1. Zn<sub>0.625</sub>Ni<sub>0.375</sub>TiO<sub>3</sub> in R-3, random alloy: r2SCAN+U V/N 10 Å^3/atom
2. stannite-type Cu<sub>2</sub>MnSnSe<sub>4</sub>: r2SCAN V/N 24 Å^3/atom
3. BaRuP in P4/nmm: r2SCAN+rVV10 V/N 27 Å^3/atom
4. Ta<sub>1.25</sub>Cr<sub>3.75</sub>Si<sub>3</sub> in I4/mcm, random alloy: r2SCAN V/N 13 Å^3/atom